[r2SCAN meta-GGA] BeZn₂P₂ in I-42d: formation energy per atom = -0.24 eV atom⁻¹
[r2SCAN meta-GGA] Ti2Si in I4/mcm: formation energy per atom = -0.71 eV atom⁻¹
[r2SCAN+rVV10] Y6CN2 in C2/m: formation energy per atom = -1.01 eV atom⁻¹
[r2SCAN meta-GGA] DyNi₄Si in Cmmm: formation energy per atom = -0.61 eV atom⁻¹